First-principles data

Compound, System, Functional, Ionization potential [eV]
As1 Se1 Sn1, ultrathin sheet, DFT (r2SCAN), 6.07